Calculated properties

Cr3Sn (No. 223) was studied in r²SCAN-L (remark: doubtful: it includes the strain energy of another functional's geometry), where its E_form equals 0.3 eV/atom.

Within PET-MAD-S 1.6 (machine-learned potential), Pd2Te (No. 194) is found to have an E_form of -0.2 eV/atom.

ordered Hf0.25Zr0.25Ti0.5Te2 (No. 10) (1/1 SL) was studied in OFR2 (remark: doubtful: it includes the strain energy of another functional's geometry), where its E_form equals -0.9 eV/atom.

SrCuGe2 (Cmcm) was studied in r2SCAN, where its E_form equals -0.5 eV/atom.

BaGaSb (P3m1) was studied in SevenNet-0+D3(BJ) (machine-learned potential) (remark: doubtful: it relaxed to a cell whose proportions differ from the given one's by over 8%), where its E_form equals -0.7 eV/atom.

PbGe5 (No. 11) was studied in PET-OMat-S (machine-learned potential), where its E_form equals 0.1 eV/atom.

WBC (No. 10) (1/1 SL) was studied in PET-OMAD-S (machine-learned potential), where its E_form equals 0.0 eV/atom.

Within PBEsol, TiNiPt2AlGa (No. 25) (1/1 SL) is found to have an E_form of -0.7 eV/atom.

CsKAgF5 (No. 47) (3/3 SL) was studied in PET-MAD-S 1.6 (machine-learned potential), where its E_form equals -2.1 eV/atom.

Within PET-OMat-S (machine-learned potential), ordered Cr2As0.5P0.5 (No. 123) (1/1 SL) (remark: not the ground state) is found to have an E_form of 0.1 eV/atom.

GeScBiS2Te2 (No. 25) (2/2 SL) was studied in PBEsol, where its E_form equals -0.6 eV/atom.

ordered Hf0.5Ti0.5Pd3 (No. 123) (2/2 SL) was studied in PET-OMat-S (machine-learned potential), where its E_form equals -0.8 eV/atom.

Within r2SCAN, CoRhIn4 (Pmmm) (2 + 2 superlattice) is found to have an E_form of -0.2 eV/atom.

Sc6Ru4FeCo (No. 123) (2/2 SL) was studied in MACE-MPA-0 (machine-learned potential), where its E_form equals -0.4 eV/atom.

Within SCAN, Zn2SnGeAs4 (I-4) (1 + 1 superlattice) (remark: doubtful: it includes the strain energy of another functional's geometry) is found to have an E_form of -0.2 eV/atom.

ordered In0.25Al0.5Ga0.25As0.25P0.25Sb0.5 (No. 1) (1/1 SL) was studied in r2SCAN, where its E_form equals -0.4 eV/atom.

Within r2SCAN, cubic antiperovskite Sr3SnO is found to have an E_form of -1.7 eV/atom.

Within PBEsol, CoNiIr4Si4 (P-3m1) (1 + 1 superlattice) is found to have an E_form of -0.6 eV/atom.

ordered ScHf2As0.5P0.5 (No. 12) (2/2 SL) was studied in HSE06, where its E_form equals -0.8 eV/atom.

Within SevenNet-l3i5 (machine-learned potential), LiSmTe2 (R-3m) is found to have an E_form of -1.3 eV/atom.

Within PET-OMat-S (machine-learned potential), FeRuN4 (No. 18) (2/2 SL) is found to have an E_form of 0.2 eV/atom.

Within PET-OMat-S (machine-learned potential), PuRh3B2 (No. 191) is found to have an E_form of -0.6 eV/atom.

Within r2SCAN, ordered LaCoSi1.5Ge1.5 (No. 31) (2/2 SL) is found to have an E_form of -0.6 eV/atom.

Ni3Li (No. 221) was studied in RPA@PBEsol (remark: doubtful: it includes the strain energy of another functional's geometry), where its E_form equals 0.1 eV/atom.